LDA run on Cl [P21/c], at 1.5 GPa finished: lowest optical-branch frequency at the BZ center (negative for an imaginary mode) = 70.38 cm^-1
PBEsol run on Al1 Cu1 Hf1 Ir1 [F4̄3m] finished: lowest optical-branch frequency at the BZ center (negative for an imaginary mode) = 99.96 cm^-1, EPC constant λ = 1.020, electron MFP at room temperature = 1.954 nm
PBEsol run on Be2 Hg2 S5 Zn1 [I4̄m2], ε = -3.6% along [110], all other strain components zero finished: lowest optical-branch frequency at the BZ center (negative for an imaginary mode) = 19.23 cm^-1
rVV10 run on S1 Se1 Zr1 [P3m1] finished: lowest optical-branch frequency at the BZ center (negative for an imaginary mode) = 22.69 cm^-1